Co6GeSi in P4/mmm
functional: r2SCAN meta-GGA
⟨V_Bader⟩(Co): 10.8 Å3
⟨V_Bader⟩(Ge): 13.2 Å3
⟨V_Bader⟩(Si): 11.4 Å3

Bi3InO6 in R-3, no. 148, tin atom occupying a bismuth lattice site (Sn_Bi), Δμ at the growth limit of lowest defect ΔHf
functional: r2SCAN with HSE06 band edges
ΔEf(q = +1) with the Fermi energy at the VBM: -0.86 eV

CoCu2Sc4Zn in R-3m, no. 166
functional: r2SCAN meta-GGA
mean spins by Hirshfeld partitioning (Co): 1.22 μB

alpha-AlCl4Cu
functional: r2SCAN meta-GGA
√⟨u²⟩ per Cartesian component for Cu at 298 K: 0.191 Å
√⟨u²⟩ per Cartesian component for Al at 298 K: 0.142 Å
√⟨u²⟩ per Cartesian component for Cl at 298 K: 0.171 Å

IrMn2Ti3 in P4/mmm, no. 123
functional: r2SCAN meta-GGA
mean spins by Hirshfeld partitioning (Mn): 1.01 μB

Ge2MgPt2Y in P-3m1, no. 164
functional: r2SCAN meta-GGA
Pt-site Vzz: 21.6 ×10²¹ V/m²
ηQ(Pt): 0.00

IrS2 in Pnma, no. 62, conduction electrons
functional: HSE06+SOC
(PF/τ)_max (300 K, abs(S) ≥ 100 μV/K): 4.4 ×10¹⁰ W/(m K² s)

GaIrMgTi in F-43m, no. 216
functional: HSE06+SOC
intrinsic Seebeck coefficient at 900 K: 417 μV K⁻¹

Cu6FeZn5 in Cmmm, no. 65
functional: r2SCAN+SOC
μ_orb of Fe (spins ∥ b): 0.054 Bohr magnetons
iron orbital moment m_orb for S ∥ c: 0.055 Bohr magnetons

Cu2MoO4 in Fddd, no. 70, tantalum atom occupying a molybdenum lattice site (Ta_Mo)
functional: r2SCAN with HSE06 band edges
(0/−) defect level above the top of the valence band: 0.10 eV

Hg3PuS2Cl6 in C2/m
functional: r2SCAN+rVV10
bandgap calculated with spin–orbit coupling (SOC): 0.98 eV

amorphous Sr–Ti–O (20 at.% Sr, 20 at.% Ti and 60 at.% O), interstitial aluminum (Al_i), site-averaged
functional: HSE06 hybrid DFT
remark: this method missed its lab check; a learned potential made the glass; only 3 of 6 sites gave a value
vertical transition level (+2 → +3) relative to the valence band maximum: 1.68 eV
vertical (Franck–Condon) +2 → +3 transition level below the CBM: 3.13 eV

Y3ZrBi5 in P63/mcm
functional: r2SCAN+rVV10
DOS at the Fermi level (SOC included): 0.30 per eV per atom

Hf4Ir3V in I4/mmm, no. 139
functional: r2SCAN meta-GGA
Hf-site Vzz: -5.78 ×10²¹ V/m²
ηQ(Hf): 0.31
Hf quadrupolar coupling magnitude: 471 MHz
highest-frequency Hf NQR line: 100 MHz

lisiguangite (BiCuPtS3)
functional: GW (G0W0@r2SCAN)
calculated energy gap: 1.1 eV

La7N2Sn3 in Cmmm, no. 65
functional: r2SCAN meta-GGA
A^U: 0.83